{"formula": "polar Pca2₁ phase of Hf0.5Zr0.5O2 with 3.12 cat.% Al and 3.12 cat.% Ta", "case": "0 GPa, Hf15Zr15AlTaO64 quasirandom supercell, single configuration", "xc": "r2SCAN+rVV10", "mean static dielectric constant at fixed strain": 23.3, "low-frequency dielectric constant along [100], the long axis, at constant strain": 20.0, "strain-clamped static dielectric constant εbb": 25.2, "εc at fixed strain (static, polar axis)": 24.8}
{"formula": "perovskite SrTiO3 with 2 Sc for Ti and 1 O vacancy in 8 formula units", "case": "lowest arrangement found, stress-free, space group P1, pseudocubic axes a ≤ b ≤ c, single domain at 0 K and fixed strain", "xc": "PBEsol", "remark": "the same calculation in r2SCAN+rVV10 missed its lab check; a very soft mode makes the permittivity uncertain along one axis; the cell is polar, so this may be a frozen ferroelectric's response; omits the quantum motion that keeps real SrTiO3 non-polar", "Tr(ε_static)/3": 121, "static dielectric tensor component εaa": 140, "static dielectric constant along b": 156, "static dielectric constant along c": 68.7}
{"formula": "O-deficient, Mg-doped monoclinic ZrO2 (P21/c), 3.12% of cation sites holding Mg and 1.56% of O sites empty for charge neutrality", "case": "+3% biaxial strain relative to the polar phase's (001) plane, lowest-energy orientation for this phase, one Zr31MgO63 SQS cell", "xc": "PBEsol", "remark": "not checked against measurements", "mean static dielectric constant at fixed strain": 20.6, "clamped static ε⊥ with the long axis and the twofold axis in-plane": 22.3, "tr(ε∞)/3": 5.20, "minimum principal value of the static relative permittivity tensor at fixed strain": 17.8, "intermediate principal low-frequency dielectric constant at constant strain, ionic plus electronic": 21.6, "largest eigenvalue of the static dielectric tensor at fixed strain": 22.3}
{"formula": "Si-doped m-Hf0.5Zr0.5O2 (P21/c), 9.38 cat% Si", "case": "0 GPa, Zr15Hf14Si3O64 quasirandom supercell, single configuration", "xc": "r2SCAN", "remark": "the monoclinic phase is strongly distorted", "mean static dielectric constant at fixed strain": 19.4, "minimum principal value of the static relative permittivity tensor at fixed strain": 16.5, "intermediate principal low-frequency dielectric constant at constant strain, ionic plus electronic": 19.5, "largest eigenvalue of the static dielectric tensor at fixed strain": 22.2}
{"formula": "Ruddlesden-Popper form of Sr2HfO4", "case": "monodomain P42/ncm phase under (001) epitaxial strain of +2%, referred to ideal Ruddlesden-Popper axes a ≤ b, fixed-strain response at 0 K", "xc": "PBEsol", "remark": "not checked against measurements", "Tr(ε_static)/3": 22.5, "static relative permittivity along the film normal": 13.4, "static dielectric tensor component εaa": 27.0, "static dielectric constant along b": 27.0, "static dielectric constant along c": 13.4}
{"formula": "tetragonal P42/nmc HfO2 with La substituting 6.25% of the cation sites and charge-compensating vacancies on 1.56% of the O sites", "case": "0 GPa, Hf30La2O63 quasirandom supercell, single configuration", "xc": "r2SCAN+rVV10", "remark": "this method missed its lab check; the tetragonal cell is distorted, and is tetragonal only on average", "mean static dielectric constant at fixed strain": 39.4, "minimum principal value of the static relative permittivity tensor at fixed strain": 25.0, "intermediate principal low-frequency dielectric constant at constant strain, ionic plus electronic": 32.5, "largest eigenvalue of the static dielectric tensor at fixed strain": 60.6}
{"formula": "P42/nmc Hf0.5Zr0.5O2 containing 6.25 cation% Y, 3.12 cation% Ge and compensating vacancies on 1.56% of O sites", "case": "0 GPa, Zr15Hf14Y2GeO63 quasirandom supercell, single configuration", "xc": "HSE06", "remark": "the same calculation in r2SCAN+rVV10 missed its lab check", "mean static dielectric constant at fixed strain": 35.7, "minimum principal value of the static relative permittivity tensor at fixed strain": 20.5, "intermediate principal low-frequency dielectric constant at constant strain, ionic plus electronic": 43.1, "largest eigenvalue of the static dielectric tensor at fixed strain": 43.6}
{"formula": "Ge-doped tetragonal ZrO2 (P42/nmc) with 6.25% of the cation sites substituted", "case": "+1% biaxial strain relative to the polar phase's (111) plane, lowest-energy orientation for this phase, one Zr30Ge2O64 SQS cell", "xc": "LDA", "remark": "the same calculation in r2SCAN+rVV10 missed its lab check", "mean static dielectric constant at fixed strain": 36.4, "clamped static out-of-plane κ for a fourfold axis about 55° to the film normal": 31.5, "minimum principal value of the static relative permittivity tensor at fixed strain": 21.0, "intermediate principal low-frequency dielectric constant at constant strain, ionic plus electronic": 39.3, "largest eigenvalue of the static dielectric tensor at fixed strain": 48.9}
{"formula": "anatase polymorph of TiO2", "case": "-3% biaxially strained (112) film, C2/c structure, axes as in the parent anatase cell, a ≤ b, single-domain fixed-strain response at 0 K", "xc": "r2SCAN+rVV10 with PBEsol's Born charges and ε∞", "remark": "this method missed its lab check", "Tr(ε_static)/3": 43.0, "static relative permittivity along the film normal": 57.1, "static dielectric tensor component εaa": 51.1, "static dielectric constant along b": 51.1, "static dielectric constant along c": 26.9}
{"formula": "Ba-substituted anatase TiO2 with 1 Ba on the Ti sublattice and 1 vacancy on the O sublattice per 12 f.u.", "case": "most stable of the configurations tested, unstressed P1 structure, axes as in ideal anatase with a ≤ b, single-domain constant-strain values at 0 K", "xc": "PBEsol", "remark": "the same calculation in r2SCAN+rVV10 missed its lab check; the anatase cell is partly reconstructed", "Tr(ε_static)/3": 39.6, "static dielectric tensor component εaa": 43.4, "static dielectric constant along b": 46.2, "static dielectric constant along c": 29.2}
{"formula": "polar o-phase HfO2 with Zr replacing 75% of the cations plane by plane, in adjacent cation planes normal to its a axis", "case": "Zr24Hf8O64 cell at its equilibrium lattice parameters", "xc": "HSE06", "mean static dielectric constant at fixed strain": 23.7, "low-frequency dielectric constant along [100], the long axis, at constant strain": 20.3, "strain-clamped static dielectric constant εbb": 25.7, "εc at fixed strain (static, polar axis)": 25.1}
{"formula": "Si-doped tetragonal Hf0.5Zr0.5O2 (P42/nmc) with 6.25% of the cation sites substituted", "case": "0% biaxial strain relative to the polar phase's (111) plane, lowest-energy orientation for this phase, one Hf15Zr15Si2O64 SQS cell", "xc": "LDA", "remark": "the same calculation in r2SCAN+rVV10 missed its lab check; the tetragonal cell is distorted, and is tetragonal only on average", "mean static dielectric constant at fixed strain": 32.4, "clamped static out-of-plane κ for a fourfold axis about 55° to the film normal": 33.4, "minimum principal value of the static relative permittivity tensor at fixed strain": 19.3, "intermediate principal low-frequency dielectric constant at constant strain, ionic plus electronic": 37.1, "largest eigenvalue of the static dielectric tensor at fixed strain": 40.8}
{"formula": "polar o-HfO2 with 6.25% of the cations replaced by Gd and 1.56% of the O sites left vacant as compensation", "case": "(111) growth plane, +1% biaxial strain, disorder represented by a single quasi-random Hf30Gd2O63 supercell", "xc": "r2SCAN", "remark": "not checked against measurements", "mean static dielectric constant at fixed strain": 23.3, "through-thickness static dielectric constant at fixed strain": 22.2, "tr(ε∞)/3": 4.65, "low-frequency dielectric constant along [100], the long axis, at constant strain": 20.0, "strain-clamped static dielectric constant εbb": 24.8, "εc at fixed strain (static, polar axis)": 25.0}
{"formula": "rutile (001) TiO2/ZrO2 SL", "case": "2 and 1 cation planes in turn, stress-free, space group Cmcm, the ideal rutile cell's axes a ≤ b, single domain at 0 K and fixed strain", "xc": "LDA", "remark": "the same calculation in r2SCAN+rVV10 missed its lab check; the rutile cell can't hold a distortion that may lower it; undoped rutile TiO2 comes out much too soft", "Tr(ε_static)/3": 184, "static permittivity ε⊥ perpendicular to the layers": 101, "static dielectric tensor component εaa": 225, "static dielectric constant along b": 225, "static dielectric constant along c": 101}
{"formula": "Sc-Nb co-doped m-HfO2 (P21/c), 6.25 cat% Sc and 6.25 cat% Nb", "case": "0 GPa, Hf28Sc2Nb2O64 quasirandom supercell, single configuration", "xc": "LDA", "mean static dielectric constant at fixed strain": 18.3, "minimum principal value of the static relative permittivity tensor at fixed strain": 14.8, "intermediate principal low-frequency dielectric constant at constant strain, ionic plus electronic": 19.1, "largest eigenvalue of the static dielectric tensor at fixed strain": 21.1}
{"formula": "m-phase ZrO2 (P21/c), Si dopant at 6.25% of cation sites, non-charge-compensated O vacancies at 1.56% of O sites", "case": "0 GPa, Zr30Si2O63 quasirandom supercell, single configuration", "xc": "PBEsol", "remark": "not checked against measurements", "mean static dielectric constant at fixed strain": 20.1, "tr(ε∞)/3": 5.31, "minimum principal value of the static relative permittivity tensor at fixed strain": 17.3, "intermediate principal low-frequency dielectric constant at constant strain, ionic plus electronic": 20.4, "largest eigenvalue of the static dielectric tensor at fixed strain": 22.7}
{"formula": "O-deficient, Sb-doped monoclinic Hf0.5Zr0.5O2 (P21/c), 12.5% of cation sites holding Sb and 3.12% of O sites empty for charge neutrality", "case": "0 GPa, Hf14Zr14Sb4O62 quasirandom supercell, single configuration", "xc": "LDA", "mean static dielectric constant at fixed strain": 20.8, "minimum principal value of the static relative permittivity tensor at fixed strain": 17.3, "intermediate principal low-frequency dielectric constant at constant strain, ionic plus electronic": 21.2, "largest eigenvalue of the static dielectric tensor at fixed strain": 24.0}
{"formula": "polar orthorhombic HfO2 with C substituting for 3.12% of the cations", "case": "0 GPa, Hf31CO64 quasirandom supercell, single configuration", "xc": "r2SCAN+rVV10", "mean static dielectric constant at fixed strain": 20.2, "low-frequency dielectric constant along [100], the long axis, at constant strain": 18.4, "strain-clamped static dielectric constant εbb": 21.0, "εc at fixed strain (static, polar axis)": 21.3}
{"formula": "polar orthorhombic (Pca21) ZrO2 with Sn on 6.25% of the cation sites", "case": "stress-free, one quasi-random Zr30Sn2O64 cell", "xc": "PBEsol", "mean static dielectric constant at fixed strain": 26.2, "low-frequency dielectric constant along [100], the long axis, at constant strain": 22.1, "strain-clamped static dielectric constant εbb": 28.4, "εc at fixed strain (static, polar axis)": 28.3}
{"formula": "P42/nmc Hf0.5Zr0.5O2 containing 6.25 cation% La, 3.12 cation% Ti and compensating vacancies on 1.56% of O sites", "case": "0 GPa, Zr15Hf14La2TiO63 quasirandom supercell, single configuration", "xc": "r2SCAN+rVV10", "remark": "this method missed its lab check; the tetragonal cell is distorted, and is tetragonal only on average", "mean static dielectric constant at fixed strain": 44.4, "minimum principal value of the static relative permittivity tensor at fixed strain": 21.5, "intermediate principal low-frequency dielectric constant at constant strain, ionic plus electronic": 48.4, "largest eigenvalue of the static dielectric tensor at fixed strain": 63.2}
{"formula": "perovskite superlattice with SrTiO3 and LaScO3 layered parallel to the (111) plane", "case": "3 and 1 cation planes in turn, stress-free, space group P1, pseudocubic axes a ≤ b ≤ c, single domain at 0 K and fixed strain", "xc": "r2SCAN+rVV10 with PBEsol's Born charges and ε∞", "remark": "this method missed its lab check; a very soft mode makes the permittivity uncertain normal to the layers; the cell is polar, so this may be a frozen ferroelectric's response; its symmetry isn't settled; omits the quantum motion that keeps real SrTiO3 non-polar", "Tr(ε_static)/3": 82.3, "static permittivity ε⊥ perpendicular to the layers": 92.5, "static dielectric tensor component εaa": 79.7, "static dielectric constant along b": 91.8, "static dielectric constant along c": 75.4}
{"formula": "perovskite BaTiO3", "case": "(111) film at +2% biaxial strain, space group Cm, pseudocubic axes a ≤ b ≤ c, single domain at 0 K and fixed strain", "xc": "PBEsol", "remark": "the same calculation in r2SCAN+rVV10 missed its lab check; the cell is polar, so this may be a frozen ferroelectric's response", "Tr(ε_static)/3": 37.5, "static relative permittivity along the film normal": 38.1, "static dielectric tensor component εaa": 37.3, "static dielectric constant along b": 37.6, "static dielectric constant along c": 37.6}
{"formula": "rutile-structured TiO2 with Ti-site Te substitution (3 in 8 f.u.)", "case": "one quasi-random cell, stress-free, space group C2, the ideal rutile cell's axes a ≤ b, single domain at 0 K and fixed strain", "xc": "r2SCAN+rVV10 with PBEsol's Born charges and ε∞", "remark": "this method missed its lab check; the cell is polar, so this may be a frozen ferroelectric's response; undoped rutile TiO2 comes out much too soft", "Tr(ε_static)/3": 63.4, "static dielectric tensor component εaa": 52.9, "static dielectric constant along b": 52.9, "static dielectric constant along c": 84.2}
{"formula": "P21/c-phase ZrO2 with 6.25% of the cation sites taken by Y and 3.12% of the anion sites taken by F", "case": "0 GPa, Zr30Y2O62F2 quasirandom supercell, single configuration", "xc": "HSE06", "mean static dielectric constant at fixed strain": 18.9, "minimum principal value of the static relative permittivity tensor at fixed strain": 16.1, "intermediate principal low-frequency dielectric constant at constant strain, ionic plus electronic": 19.8, "largest eigenvalue of the static dielectric tensor at fixed strain": 21.0}
{"formula": "nitrogen-doped t-Hf0.5Zr0.5O2 (P42/nmc), anion-site dopant fraction 3.12%, compensating oxygen-vacancy fraction 1.56% of O sites", "case": "0 GPa, Hf16Zr16O61N2 quasirandom supercell, single configuration", "xc": "LDA", "remark": "the same calculation in r2SCAN+rVV10 missed its lab check", "mean static dielectric constant at fixed strain": 41.3, "minimum principal value of the static relative permittivity tensor at fixed strain": 20.9, "intermediate principal low-frequency dielectric constant at constant strain, ionic plus electronic": 51.0, "largest eigenvalue of the static dielectric tensor at fixed strain": 52.0}
{"formula": "monoclinic (P21/c) ZrO2 with Sn on 6.25% of the cation sites and uncompensated vacancies on 3.12% of the O sites", "case": "stress-free, one quasi-random Zr30Sn2O62 cell", "xc": "PBEsol", "remark": "not checked against measurements", "mean static dielectric constant at fixed strain": 22.1, "tr(ε∞)/3": 5.57, "minimum principal value of the static relative permittivity tensor at fixed strain": 18.3, "intermediate principal low-frequency dielectric constant at constant strain, ionic plus electronic": 23.1, "largest eigenvalue of the static dielectric tensor at fixed strain": 24.9}
{"formula": "a (001) superlattice of rutile TiO2 and SnO2", "case": "2 and 1 cation planes in turn, stress-free, space group P21/c, the ideal rutile cell's axes a ≤ b, single domain at 0 K and fixed strain", "xc": "LDA", "remark": "the same calculation in r2SCAN+rVV10 missed its lab check; the rutile cell can't hold a distortion that may lower it; its symmetry isn't settled; undoped rutile TiO2 comes out much too soft", "Tr(ε_static)/3": 58.7, "static permittivity ε⊥ perpendicular to the layers": 48.0, "static dielectric tensor component εaa": 64.0, "static dielectric constant along b": 64.0, "static dielectric constant along c": 48.0}
{"formula": "tetragonal P42/nmc ZrO2 with La substituting 6.25% of the cation sites and charge-compensating vacancies on 1.56% of the O sites", "case": "-2% biaxial strain relative to the polar phase's (001) plane, lowest-energy orientation for this phase, one Zr30La2O63 SQS cell", "xc": "r2SCAN", "remark": "the same calculation in r2SCAN+rVV10 missed its lab check; the tetragonal cell is distorted, and is tetragonal only on average; functionals disagree widely", "mean static dielectric constant at fixed strain": 50.5, "out-of-plane static permittivity at constant strain, with the four-fold axis perpendicular to the film": 20.9, "minimum principal value of the static relative permittivity tensor at fixed strain": 20.8, "intermediate principal low-frequency dielectric constant at constant strain, ionic plus electronic": 44.3, "largest eigenvalue of the static dielectric tensor at fixed strain": 86.2}
{"formula": "perovskite SrTiO3 supercell of 8 formula units with 2 Sr replaced by La and another 1 Sr removed", "case": "lowest arrangement found, stress-free, space group P-4m2, pseudocubic axes a ≤ b ≤ c, single domain at 0 K and fixed strain", "xc": "PBEsol", "remark": "the same calculation in r2SCAN+rVV10 missed its lab check; a very soft mode makes the permittivity uncertain along one axis; functionals disagree over twofold along one direction; omits the quantum motion that keeps real SrTiO3 non-polar", "Tr(ε_static)/3": 870, "static dielectric tensor component εaa": 800, "static dielectric constant along b": 800, "static dielectric constant along c": 1000}
{"formula": "tetragonal polymorph of HfO2 (P42/nmc) with 3.12% of its cation sites taken by Si and 3.12% by Sn", "case": "0 GPa, Hf30SiSnO64 quasirandom supercell, single configuration", "xc": "r2SCAN+rVV10", "remark": "this method missed its lab check; the tetragonal cell is distorted, and is tetragonal only on average", "mean static dielectric constant at fixed strain": 30.0, "minimum principal value of the static relative permittivity tensor at fixed strain": 18.3, "intermediate principal low-frequency dielectric constant at constant strain, ionic plus electronic": 32.7, "largest eigenvalue of the static dielectric tensor at fixed strain": 39.0}
{"formula": "monoclinic P21/c Hf0.25Zr0.75O2", "case": "0 GPa, Zr24Hf8O64 quasirandom supercell, single configuration", "xc": "HSE06", "mean static dielectric constant at fixed strain": 18.7, "minimum principal value of the static relative permittivity tensor at fixed strain": 15.7, "intermediate principal low-frequency dielectric constant at constant strain, ionic plus electronic": 19.2, "largest eigenvalue of the static dielectric tensor at fixed strain": 21.0}
{"formula": "tetragonal P42/nmc phase of HfO2 with 50% Zr on cation sites, the dopants filling neighbouring cation planes one after another, planes normal to the polar phase's b axis", "case": "Hf16Zr16O64 cell at its equilibrium lattice parameters", "xc": "r2SCAN+rVV10", "remark": "this method missed its lab check; functionals disagree widely", "mean static dielectric constant at fixed strain": 60.4, "minimum principal value of the static relative permittivity tensor at fixed strain": 17.5, "intermediate principal low-frequency dielectric constant at constant strain, ionic plus electronic": 80.1, "largest eigenvalue of the static dielectric tensor at fixed strain": 83.6}